PET-OMAD-S (machine-learned potential) gives W2CuCS2 [P3m1] a volume of 14.1 Å³/atom.
MS0 gives Ba2OsO6 [P-3m1] a volume of 14.4 Å³/atom.
HSE12s predicts that Y2CuAl [P4/mmm] has a volume of 22.7 Å³/atom.
PBEsol predicts that LaTiAu2Zn [I-4m2] has a volume of 20.6 Å³/atom.